Calculated properties

Calculations on Mo(PF3)6* on Mo(110) with optB88-vdW//rev-vdW-DF2 (remark: the same calculation in rev-vdW-DF2 missed its lab check on binding energies) yield a harmonic free energy of adsorption at 10 Pa (200 °C) of 0.80 eV, a harmonic free energy of adsorption at 10 Pa (300 °C) of 1.09 eV and a harmonic free energy of adsorption at 10 Pa (400 °C) of 1.38 eV.